First-principles data

HfO2 (space group Pca2_1, no. 29), magnesium dopant on a hafnium site complexed with a lanthanum dopant on a hafnium site, charge 0, spin 1/2, about C1 symmetry, nucleus: Hf with 7 O at 2.02 to 2.25 Å, 4.59 Å from the atom with the most spin
functional: HSE06
remark: the electron may be partly the host's own; the isotropic part lacks core polarization
¹⁷⁷Hf A-tensor eigenvalue of smallest magnitude: 3.37 MHz
¹⁷⁷Hf A-tensor eigenvalue of intermediate magnitude: 3.44 MHz
¹⁷⁷Hf HFC principal value Aii (greatest in magnitude): 7.36 MHz